Computed values

| Crystal | Space group | System | Method | Remark | Result | measured |
|---|---|---|---|---|---|---|
| ordered GeS0.25Te0.75 | C2/m, No. 12 | - | HSE06 | - | computed band gap 0.53 eV | - |
| MgScAg4 | F-43m, No. 216 | - | PBEsol | - | density of states within about 0.4 eV of the Fermi level 0.552 states/eV per atom; shear modulus (Hill average) 37.07 GPa; Young's modulus (Hill average) 98.43 GPa; elastic constant C11 130.1 GPa; elastic constant C12 77.85 GPa; elastic constant C44 46.86 GPa | - |
| Ga3N2As | P3m1, No. 156 | +2% biaxial strain in the (10-10) plane | PET-MAD-S 1.6 (machine-learned potential) | without LO-TO splitting | highest zone-center phonon frequency 651 cm-1 | - |
| CrHfAs2 | P-3m1, No. 164 | -2% biaxial strain in the (0001) plane | r2SCAN | - | volume 18.0 Å³/atom | - |
| HfTaAl2 | Cmmm, No. 65 | - | LDA | - | density of states within about 0.2 eV of the Fermi level 0.566 states/eV per atom; mean Fermi velocity 4.969 10⁵ m/s | - |
| LuB6 | Pm-3m, No. 221 | - | PBEsol | - | density of states within about 0.2 eV of the Fermi level 0.116 states/eV per atom | - |
| CaMg2S3 | P-3m1, No. 164 | - | MACE-MPA-0+D3(BJ) (machine-learned potential) | without LO-TO splitting | highest zone-center phonon frequency 372 cm-1 | - |
| alpha-Bi2O3 | - | +1.6% biaxial strain in the (001) plane | GW (G₀W₀@PBEsol) | - | computed smallest direct gap 3.409 eV | unstrained Bi2O3 (β, tetragonal, P-421c): band gap 2.58 eV |
| TaVWRu | P4mm | - | HSE06 | - | density of states within about 0.2 eV of the Fermi level 0.263 states/eV per atom; mean Fermi velocity 4.270 10⁵ m/s | - |
| Zn3Be3Se5Te | P3m1, No. 156 | - | GW (G₀W₀@r²SCAN) | - | computed band gap 3.20 eV | - |
| YScInAl | P4mm, No. 99 | - | LDA | - | formation energy -0.50 eV/atom | - |
| Zn3CdSSe2Te | P1, No. 1 | - | r²SCAN+SOC | - | computed smallest direct gap 1.387 eV | - |
| Nb6PtAl | Pm-3 | - | AM05 | - | density of states within about 0.2 eV of the Fermi level 1.463 states/eV per atom | - |
| Pd7Zn | Fm-3m, No. 225 | - | MS0 | - | density of states within about 0.2 eV of the Fermi level 1.379 states/eV per atom | - |
| HgSnSe2 | P4/mmm, No. 123 | - | RPA@r²SCAN | - | formation energy -0.27 eV/atom | - |
| Ir2RhPt | I-4m2, No. 119 | - | HSE06 | - | density of states within about 0.2 eV of the Fermi level 0.773 states/eV per atom; mean Fermi velocity 5.950 10⁵ m/s | - |
| Mo2SbP | Pmn21 | - | PBEsol | - | bulk modulus 181 GPa | - |
| CoB | Cmcm, No. 63 | +3.38% shear strain between [010] and [100] | r2SCAN | - | lowest optical phonon at the zone centre (negative if imaginary) 192.8 cm⁻¹ | - |
| Ta2SiC | Imm2, No. 44 | on the lattice of W2SiC | r2SCAN | - | computed band gap 0.00 eV | - |
| TiSiC2 | R3m, No. 160 | - | PBEsol | - | lowest optical phonon at the zone centre (negative if imaginary) 164.2 cm⁻¹; mean electronic relative permittivity 13.28; long-wavelength refractive index (mean over directions) 3.644 | - |
| Sr2GaO3H | I4mm, No. 107 | - | r2SCAN | - | formation energy -2.24 eV/atom | - |
| WMoRhPt | Pmmm, No. 47 | - | LDA | without LO-TO splitting | highest zone-center phonon frequency 214 cm-1 | - |
| BaSO4 | Cmcm, No. 63 | - | MN15 | - | computed band gap 8.81 eV | - |
| ZnIn2Se4 | R3m, No. 160 | on the lattice of ZnIn2S4 | r²SCAN+D3(BJ) | without LO-TO splitting | highest zone-center phonon frequency 280 cm-1 | - |
| SrNiRuSiGe | C2221, No. 20 | - | HSE06 | - | longitudinal speed of sound in a polycrystal 5.129 km/s; transverse speed of sound in a polycrystal 3.161 km/s; elastic Debye temperature 397.4 K | - |
| Cd2Mg3S3Se2 | R3m, No. 160 | - | PBEsol | - | hole mass (harmonic mean over directions) 0.388 m_e; shear modulus (Hill average) 16.42 GPa; Young's modulus (Hill average) 44.72 GPa; elastic constant C11 78.59 GPa; elastic constant C12 46.39 GPa | - |
| BaSrGe2O6 | Fm-3m, No. 225 | - | HSE06 | - | volume 11.4 Å³/atom | - |
| PtPd3 | I4/mmm, No. 139 | - | PBEsol | - | density of states within about 0.2 eV of the Fermi level 2.027 states/eV per atom; mean Fermi velocity 2.698 10⁵ m/s; Drude plasma energy (mean over directions) 6.715 eV; Drude plasma energy (in the basal plane) 6.914 eV; Drude plasma energy (along c) 6.297 eV; resistivity times mean free path, ρλ (mean over directions) 4.355 10⁻¹⁶ Ω m² | - |
| Na2Te5 | C2/m, No. 12 | - | SevenNet-l3i5 (machine-learned potential) | - | formation energy -0.42 eV/atom | - |
| Sc2Ni2Sn | Cmmm, No. 65 | - | PET-OMat-S (machine-learned potential) | without LO-TO splitting | highest zone-center phonon frequency 233 cm-1 | - |
| CuGaAl | P4/nmm, No. 129 | - | PBEsol | - | formation energy -0.15 eV/atom | - |
| Hf2Zn3Ga | Pmm2, No. 25 | - | PBEsol | - | bulk modulus 127 GPa | - |